First-principles data

1. Ba2NCl (R-3m), I substituting for Cl, 1 in 7: r²SCAN a 4.121 Å, lattice constant c 23.20 Å, mean distance between the dopant and its 6 nearest neighbours 3.463 Å, relative change in volume per atom 2.336 %
2. hexagonal Ti$_{5}$Si$_{3}$, Na atom occupying a Si lattice site (Na$_{\mathrm{Si}}$), substituted fraction x = 1/12: r²SCAN a 7.487 Å, lattice constant c 5.145 Å, mean distance between the dopant and its 11 nearest neighbours 2.817 Å, relative change in volume per atom 1.825 %
3. Ba$_{2}$CaS$_{3}$ (#71): HSE a 4.338 Å, cell parameter along the b axis 6.237 Å, lattice constant c 13.15 Å, volumetric mass density 3.837 g/cc, mean nearest-neighbor separation 3.014 Å, shortest interatomic distance d$_{min}$ 2.937 Å
4. Pt$_{3}$S$_{4}$Te$_{2}$ (#12), Sb atom occupying a Te lattice site (Sb$_{\mathrm{Te}}$), substituted fraction x = 1/6: r2SCAN+D3(BJ) a 6.446 Å, cell parameter along the b axis 11.15 Å, lattice constant c 5.169 Å, mean distance between the dopant and its 3 nearest neighbours 2.665 Å, relative change in volume per atom -6.622 %
5. MgIn2 (I4/mmm), Ag substituting for Mg, 1 in 9: GGA-PBEsol a 3.270 Å, lattice constant c 13.07 Å, mean distance between the dopant and its 12 nearest neighbours 3.136 Å, relative change in volume per atom -1.234 %
6. FrLuSe$_{2}$ (#166): HSE a 4.197 Å, lattice constant c 25.40 Å, volumetric mass density 7.149 g/cc, mean nearest-neighbor separation 3.054 Å, shortest interatomic distance d$_{min}$ 2.858 Å
7. YSc2InN4 (Pmmm), Ga substituting for In, 1 in 4: r²SCAN a 3.274 Å, cell parameter along the b axis 4.687 Å, lattice constant c 6.477 Å, mean distance between the dopant and its 6 nearest neighbours 2.228 Å, relative change in volume per atom -1.580 %
8. Ti$_{2}$Ta$_{2}$AlC$_{3}$ (#156), N atom occupying a C lattice site (N$_{\mathrm{C}}$) (site 2 of 6), 16.7% N substitution: r²SCAN a 3.089 Å, lattice constant c 23.80 Å, mean distance between the dopant and its 6 nearest neighbours 2.143 Å, relative change in volume per atom -0.678 %